Calculated properties

According to DFT (PBEsol), a 2D sheet of ordered Sn₀.₂₅Ge₀.₇₅Se has an enthalpy of mixing from the two-dimensional end members GeSe and SnSe of the same structure type of 12.49 meV/atom.
At the PET-OMat-S (machine-learned potential) level, a 2D sheet of ordered Sn₀.₇₅Ge₀.₂₅Se shows an enthalpy of mixing from the two-dimensional end members GeSe and SnSe of the same structure type of 4.191 meV/atom.